Relaxed structures from a DFT study of the etch step *ZnF + *O + HF(g) + HF(g) → *ZnF-F + *O-H + HF(g), where F is shared with Zn and Zn (HF splitting its H-F bond over ZnF and O, with a second HF as the proton's relay) on fluorinated wurtzite ZnO(10-10), with 11.9 F per nm²

They can include metastable forms, forms that only their symmetry keeps from distorting, and reference structures, such as a clean host or a free molecule. Many lattices were held, and may come from another functional. Learned potentials proposed many of the starting structures, and made any amorphous part.

A slab (33 F, 1 H, 48 O and 64 Zn atoms), relaxed in r2SCAN+rVV10 with the first 72 atoms held:
146
Lattice="12.9027 0 0 0 10.3924 0 0 0 27.5" pbc="T T F"
F 0.228 5.084 6
F 6.679 5.086 6.001
F 0.231 10.291 6
F 6.679 10.28 6.001
F 3.348 4.795 6.56
F 9.8 4.792 6.567
F 3.35 9.99 6.565
F 9.803 9.985 6.575
Zn 5.143 0.086 7.165
Zn 11.598 0.092 7.163
Zn 5.142 5.278 7.165
Zn 11.596 5.282 7.165
Zn 1.609 5.006 7.352
Zn 8.059 5.004 7.354
Zn 1.609 10.204 7.354
Zn 8.057 10.197 7.355
O 4.894 1.881 7.752
O 11.345 1.885 7.753
O 4.891 7.072 7.755
O 11.343 7.074 7.755
F 1.657 1.815 7.924
F 8.106 1.809 7.923
F 1.655 7.01 7.924
F 8.105 7.008 7.924
Zn 6.365 2.623 8.646
Zn 12.816 2.628 8.646
O 0.067 4.546 8.565
O 6.515 4.541 8.564
Zn 6.362 7.818 8.645
Zn 12.815 7.821 8.645
O 0.065 9.74 8.562
O 6.511 9.736 8.564
Zn 3.394 2.386 8.68
Zn 9.843 2.387 8.68
Zn 3.392 7.582 8.68
Zn 9.842 7.583 8.68
F 2.96 4.326 8.984
F 9.396 4.321 8.989
F 2.952 9.521 8.988
F 9.393 9.515 8.994
Zn 0.012 5.168 10.414
Zn 6.463 5.165 10.413
Zn 0.011 10.362 10.412
Zn 6.462 10.361 10.413
O 0.014 1.943 10.505
O 6.466 1.941 10.506
O 0.015 7.141 10.506
O 6.466 7.138 10.506
O 3.229 1.921 10.573
O 9.68 1.92 10.573
O 3.228 7.118 10.574
O 9.68 7.115 10.574
Zn 3.212 5.186 10.766
Zn 9.664 5.185 10.766
Zn 3.213 10.382 10.767
Zn 9.664 10.382 10.767
Zn 1.595 2.583 11.441
Zn 4.875 2.57 11.447
Zn 8.046 2.583 11.441
Zn 11.327 2.569 11.447
Zn 1.595 7.781 11.441
Zn 4.876 7.765 11.447
Zn 8.047 7.78 11.441
Zn 11.326 7.766 11.447
O 1.552 4.545 11.519
O 4.884 4.542 11.481
O 8.002 4.544 11.52
O 11.336 4.541 11.481
O 1.551 9.742 11.519
O 4.884 9.737 11.481
O 8.002 9.741 11.52
O 11.336 9.738 11.481
O 4.899 1.944 13.33
O 11.306 1.928 13.3
Zn 11.337 5.131 13.344
Zn 4.913 5.195 13.342
O 1.63 7.132 13.288
O 7.99 7.122 13.301
O 11.357 7.113 13.329
O 4.912 7.168 13.34
Zn 1.551 0.038 13.372
Zn 8.042 0.047 13.385
O 1.525 2.005 13.362
O 8.095 2.015 13.369
Zn 8.012 5.148 13.385
Zn 1.592 5.168 13.369
Zn 4.921 10.36 13.357
Zn 11.328 10.371 13.354
Zn 9.663 7.776 13.975
Zn 3.23 2.585 14.072
Zn 3.249 7.824 14.085
O 3.251 4.535 14.21
O 9.684 9.699 14.213
O 3.214 9.776 14.228
Zn 9.75 2.572 14.344
O 0.018 4.548 14.337
O 6.441 4.535 14.348
O 9.683 4.57 14.266
Zn 0.062 7.757 14.296
O 0.001 9.73 14.315
Zn 6.481 2.557 14.414
Zn 6.486 7.777 14.441
O 6.484 9.756 14.351
Zn 12.821 2.559 14.453
F 3.268 1.868 15.943
O 11.331 2.758 15.925
F 3.232 6.983 15.885
F 9.392 7.162 15.857
F 9.113 1.401 16.01
Zn 3.433 4.994 16.086
Zn 9.826 5.21 16.072
Zn 12.888 5.377 16.076
Zn 3.389 10.228 16.113
Zn 6.351 0.034 16.223
F 0.713 1.424 16.154
H 11.154 1.862 16.245
Zn 6.31 5.2 16.204
O 0.315 7.265 16.155
Zn 9.777 9.872 16.166
O 6.429 1.966 16.271
O 6.458 7.12 16.279
Zn 12.853 9.885 16.268
F 1.643 4.351 16.777
F 8.134 4.474 16.819
F 8.016 9.517 16.994
O 4.845 4.492 17.149
O 11.285 9.334 17.093
F 1.756 9.57 17.065
O 4.855 9.664 17.075
O 11.324 5.377 17.226
Zn 7.991 2.463 17.447
Zn 1.731 2.452 17.53
Zn 1.619 7.557 17.572
Zn 7.884 7.55 17.594
Zn 5.016 7.847 17.626
Zn 5.092 2.669 17.663
Zn 11.422 7.457 17.692
Zn 11.359 3.535 17.834
F 9.693 2.742 18.346
F 3.296 7.308 18.393
F 9.562 7.288 18.415
F 3.347 2.18 18.45
F 0.097 2.807 18.496
F 6.646 2.483 18.834
F 0.131 7.419 18.808
F 6.46 7.599 18.897

A slab (33 F, 1 H, 48 O and 64 Zn atoms), relaxed in r2SCAN+rVV10 with the first 72 atoms held:
146
Lattice="12.9027 0 0 0 10.3924 0 0 0 27.5" pbc="T T F"
F 0.228 5.084 6
F 6.679 5.086 6.001
F 0.231 10.291 6
F 6.679 10.28 6.001
F 3.348 4.795 6.56
F 9.8 4.792 6.567
F 3.35 9.99 6.565
F 9.803 9.985 6.575
Zn 5.143 0.086 7.165
Zn 11.598 0.092 7.163
Zn 5.142 5.278 7.165
Zn 11.596 5.282 7.165
Zn 1.609 5.006 7.352
Zn 8.059 5.004 7.354
Zn 1.609 10.204 7.354
Zn 8.057 10.197 7.355
O 4.894 1.881 7.752
O 11.345 1.885 7.753
O 4.891 7.072 7.755
O 11.343 7.074 7.755
F 1.657 1.815 7.924
F 8.106 1.809 7.923
F 1.655 7.01 7.924
F 8.105 7.008 7.924
Zn 6.365 2.623 8.646
Zn 12.816 2.628 8.646
O 0.067 4.546 8.565
O 6.515 4.541 8.564
Zn 6.362 7.818 8.645
Zn 12.815 7.821 8.645
O 0.065 9.74 8.562
O 6.511 9.736 8.564
Zn 3.394 2.386 8.68
Zn 9.843 2.387 8.68
Zn 3.392 7.582 8.68
Zn 9.842 7.583 8.68
F 2.96 4.326 8.984
F 9.396 4.321 8.989
F 2.952 9.521 8.988
F 9.393 9.515 8.994
Zn 0.012 5.168 10.414
Zn 6.463 5.165 10.413
Zn 0.011 10.362 10.412
Zn 6.462 10.361 10.413
O 0.014 1.943 10.505
O 6.466 1.941 10.506
O 0.015 7.141 10.506
O 6.466 7.138 10.506
O 3.229 1.921 10.573
O 9.68 1.92 10.573
O 3.228 7.118 10.574
O 9.68 7.115 10.574
Zn 3.212 5.186 10.766
Zn 9.664 5.185 10.766
Zn 3.213 10.382 10.767
Zn 9.664 10.382 10.767
Zn 1.595 2.583 11.441
Zn 4.875 2.57 11.447
Zn 8.046 2.583 11.441
Zn 11.327 2.569 11.447
Zn 1.595 7.781 11.441
Zn 4.876 7.765 11.447
Zn 8.047 7.78 11.441
Zn 11.326 7.766 11.447
O 1.552 4.545 11.519
O 4.884 4.542 11.481
O 8.002 4.544 11.52
O 11.336 4.541 11.481
O 1.551 9.742 11.519
O 4.884 9.737 11.481
O 8.002 9.741 11.52
O 11.336 9.738 11.481
O 4.905 1.933 13.32
O 11.289 1.918 13.295
O 8.051 1.986 13.342
Zn 4.92 5.187 13.346
Zn 11.305 5.169 13.333
O 8.011 7.11 13.303
O 11.329 7.139 13.334
O 1.641 7.164 13.293
O 4.904 7.16 13.34
Zn 8.037 0.02 13.389
O 1.524 1.97 13.368
Zn 8.032 5.136 13.398
Zn 1.633 5.209 13.359
Zn 4.92 10.35 13.364
Zn 11.37 10.348 13.372
Zn 1.553 10.382 13.393
Zn 9.652 7.824 14.019
Zn 3.235 2.554 14.075
Zn 3.26 7.841 14.123
O 3.255 4.503 14.193
O 9.7 9.744 14.24
Zn 9.707 2.516 14.26
Zn 12.833 2.636 14.306
O 9.703 4.498 14.297
O 0.021 4.604 14.253
Zn 0.052 7.709 14.319
O 6.484 9.722 14.342
O 3.225 9.789 14.259
Zn 6.468 2.553 14.42
O 6.452 4.534 14.356
Zn 6.486 7.747 14.434
O 0.017 9.705 14.373
F 3.396 1.898 15.944
F 3.204 6.886 15.855
F 9.361 7.113 15.852
F 9.285 1.543 15.985
O 11.891 2.633 16.061
Zn 3.445 4.905 16.078
Zn 9.776 5.181 16.103
Zn 12.836 5.228 16.072
Zn 6.309 5.21 16.223
O 0.27 7.132 16.153
Zn 9.889 10.002 16.189
Zn 3.345 10.28 16.166
Zn 6.352 10.374 16.218
O 6.496 1.912 16.255
O 6.462 7.125 16.284
H 12.351 1.863 16.435
Zn 0.046 9.688 16.355
F 0.992 1.109 16.612
F 1.652 4.3 16.816
F 8.107 4.438 16.845
F 1.871 9.234 17.014
F 8.092 9.575 16.959
O 4.867 4.428 17.135
O 11.308 9.244 17.102
O 4.841 9.65 17.067
O 11.284 5.279 17.231
Zn 8.018 2.421 17.45
Zn 5.134 2.605 17.629
Zn 1.645 7.305 17.553
Zn 7.907 7.607 17.575
Zn 4.999 7.841 17.635
Zn 11.427 7.36 17.686
Zn 1.737 2.506 17.783
Zn 11.367 3.438 17.849
F 9.704 2.68 18.366
F 3.35 7.084 18.361
F 9.561 7.24 18.407
F 3.419 2.139 18.503
F 0.112 2.896 18.709
F 6.667 2.414 18.828
F 0.151 7.256 18.794
F 6.485 7.69 18.88

A slab (33 F, 1 H, 48 O and 64 Zn atoms), relaxed in r2SCAN+rVV10 with the first 72 atoms held:
146
Lattice="12.9027 0 0 0 10.3924 0 0 0 27.5" pbc="T T F"
F 0.228 5.084 6
F 6.679 5.086 6.001
F 0.231 10.291 6
F 6.679 10.28 6.001
F 3.348 4.795 6.56
F 9.8 4.792 6.567
F 3.35 9.99 6.565
F 9.803 9.985 6.575
Zn 5.143 0.086 7.165
Zn 11.598 0.092 7.163
Zn 5.142 5.278 7.165
Zn 11.596 5.282 7.165
Zn 1.609 5.006 7.352
Zn 8.059 5.004 7.354
Zn 1.609 10.204 7.354
Zn 8.057 10.197 7.355
O 4.894 1.881 7.752
O 11.345 1.885 7.753
O 4.891 7.072 7.755
O 11.343 7.074 7.755
F 1.657 1.815 7.924
F 8.106 1.809 7.923
F 1.655 7.01 7.924
F 8.105 7.008 7.924
Zn 6.365 2.623 8.646
Zn 12.816 2.628 8.646
O 0.067 4.546 8.565
O 6.515 4.541 8.564
Zn 6.362 7.818 8.645
Zn 12.815 7.821 8.645
O 0.065 9.74 8.562
O 6.511 9.736 8.564
Zn 3.394 2.386 8.68
Zn 9.843 2.387 8.68
Zn 3.392 7.582 8.68
Zn 9.842 7.583 8.68
F 2.96 4.326 8.984
F 9.396 4.321 8.989
F 2.952 9.521 8.988
F 9.393 9.515 8.994
Zn 0.012 5.168 10.414
Zn 6.463 5.165 10.413
Zn 0.011 10.362 10.412
Zn 6.462 10.361 10.413
O 0.014 1.943 10.505
O 6.466 1.941 10.506
O 0.015 7.141 10.506
O 6.466 7.138 10.506
O 3.229 1.921 10.573
O 9.68 1.92 10.573
O 3.228 7.118 10.574
O 9.68 7.115 10.574
Zn 3.212 5.186 10.766
Zn 9.664 5.185 10.766
Zn 3.213 10.382 10.767
Zn 9.664 10.382 10.767
Zn 1.595 2.583 11.441
Zn 4.875 2.57 11.447
Zn 8.046 2.583 11.441
Zn 11.327 2.569 11.447
Zn 1.595 7.781 11.441
Zn 4.876 7.765 11.447
Zn 8.047 7.78 11.441
Zn 11.326 7.766 11.447
O 1.552 4.545 11.519
O 4.884 4.542 11.481
O 8.002 4.544 11.52
O 11.336 4.541 11.481
O 1.551 9.742 11.519
O 4.884 9.737 11.481
O 8.002 9.741 11.52
O 11.336 9.738 11.481
O 1.543 1.904 13.3
O 4.923 1.949 13.332
O 11.316 1.936 13.318
O 8.009 1.959 13.319
Zn 11.382 5.196 13.325
O 8.014 7.149 13.315
O 1.577 7.191 13.342
O 11.374 7.163 13.349
Zn 11.361 10.363 13.342
Zn 1.61 5.227 13.371
Zn 4.89 5.191 13.351
Zn 8.015 5.185 13.37
O 4.875 7.166 13.355
Zn 1.577 10.323 13.407
Zn 4.916 10.361 13.365
Zn 8.03 10.386 13.38
Zn 3.217 2.525 14.029
Zn 9.683 7.778 14.036
Zn 9.668 2.586 14.055
O 0.027 4.461 14.236
O 3.241 4.473 14.18
O 9.71 4.534 14.207
Zn 3.222 7.862 14.182
O 9.702 9.718 14.239
O 6.462 4.546 14.336
O 3.269 9.809 14.253
Zn 0.007 2.484 14.391
Zn 6.462 2.57 14.436
Zn 6.458 7.776 14.416
O 6.489 9.744 14.352
O 12.863 9.799 14.414
Zn 0.048 7.806 14.487
F 3.123 6.757 15.833
F 9.478 1.73 15.869
F 3.059 1.872 15.888
F 9.49 6.992 15.87
Zn 3.487 4.81 16.079
Zn 0.013 4.991 16.071
Zn 9.861 5.003 16.054
Zn 9.877 10.163 16.096
Zn 6.304 0.02 16.21
Zn 6.395 5.246 16.184
O 0.018 6.914 16.212
F 1.69 8.911 16.154
Zn 0.107 0.094 16.293
O 6.554 1.932 16.284
O 12.799 2.078 16.288
O 6.552 7.159 16.266
Zn 3.216 10.246 16.28
F 1.722 4.358 16.902
F 8.166 4.41 16.863
F 8.165 9.649 16.94
O 4.815 9.634 17.016
O 4.965 4.496 17.121
O 11.402 9.639 17.108
O 11.326 4.836 17.211
Zn 1.577 7.391 17.42
Zn 8.105 2.407 17.451
Zn 8.04 7.643 17.492
F 1.647 0.414 17.589
Zn 1.663 2.392 17.649
Zn 5.076 7.852 17.633
Zn 5.22 2.704 17.72
Zn 11.608 2.92 17.67
Zn 11.539 6.905 17.665
H 11.309 9.791 18.059
F 9.863 2.335 18.275
F 3.291 7.369 18.283
F 9.779 7.379 18.321
F 3.466 2.342 18.404
F 0.147 7.415 18.775
F 6.632 7.741 18.816
F 6.785 2.477 18.856
F 0.212 2.828 18.868
